intermetallic HfTiZn$_2$ (Fm$\bar{3}$m, #225), neutral Vac$_{Hf}$, cell size N$_{atoms}$ = 32; r²SCAN; mean outward shift of the defect site's first shell of neighbours -0.274 Å; largest shift of a host atom 0.274 Å
LaSeCl (Pnma), neutral La vacancy, 24-atom cell; r²SCAN; mean outward shift of the defect site's first shell of neighbours 0.133 Å; largest shift of a host atom 0.856 Å
intermetallic V$_2$Co$_2$Zn (P4/mbm, #127), neutral Va$_{Zn}$, cell size N$_{atoms}$ = 30; r²SCAN; mean outward shift of the defect site's first shell of neighbours 0.019 Å; largest shift of a host atom 0.185 Å
WPd2Ag (P4/mmm), neutral Pd vacancy, 32-atom cell; r²SCAN; mean outward shift of the defect site's first shell of neighbours -0.049 Å; largest shift of a host atom 0.074 Å